Simulation summary

YScCS in P63mc by DFT (PBEsol) => formation energy -1.35 eV per atom
1T-PtTe2, substitutional tin on the tellurium site (Sn(Te)), site fraction 1/18 by optB88-vdW (remark: doubtful: it includes the strain energy of another functional's geometry) => substitution energy -0.05 eV